{"formula": "diamond cubic silicon", "case": "substitutional Y impurity, charge 0, spin 1/2, about C1 symmetry, nucleus: Si with 4 Si at 2.34 to 2.36 Å, 5.27 Å from the atom with the most spin", "xc": "PBEsol on HSE06 geometries", "remark": "sensitive to the k-mesh; the isotropic part lacks core polarization", "isotropic hyperfine constant a(²⁹Si) [MHz]": -15.3, "²⁹Si dipolar hyperfine coupling T (A∥ = a_iso + 2T) [MHz]": -2.53}
{"formula": "β-silicon nitride", "case": "Mn substitutional on Si, charge +1, spin 1, about Cs symmetry, nucleus: Si with 4 N at 1.72 to 1.75 Å, 2.95 Å from the atom with the most spin, mean of 2 alike", "xc": "PBEsol on HSE06 geometries", "remark": "the isotropic part lacks core polarization", "isotropic hyperfine constant a(²⁹Si) [MHz]": -7.93, "²⁹Si dipolar hyperfine coupling T (A∥ = a_iso + 2T) [MHz]": -1.14}
{"formula": "α-quartz silica", "sg": "P3₂21", "case": "interstitial N atom, charge 0, spin 1/2, about C1 symmetry, nucleus: Si with 4 O at 1.61 to 1.62 Å, 2.74 Å from the atom with the most spin", "xc": "HSE06 hybrid DFT", "remark": "the isotropic part lacks core polarization", "isotropic hyperfine constant a(²⁹Si) [MHz]": 0.72, "²⁹Si dipolar hyperfine coupling T (A∥ = a_iso + 2T) [MHz]": -0.54}
{"formula": "3C-SiC", "sg": "F-43m", "case": "B on C's site, 3C polytype, charge +1, spin 1, about C3v symmetry, nucleus: Si with 3 C at 1.89 Å and 1 B at 1.93 Å, 1.93 Å from the atom with the most spin", "xc": "r²SCAN on HSE06 geometries", "remark": "the ground state is unsure; the isotropic part lacks core polarization", "isotropic hyperfine constant a(²⁹Si) [MHz]": 19.2, "²⁹Si dipolar hyperfine coupling T (A∥ = a_iso + 2T) [MHz]": 0.71}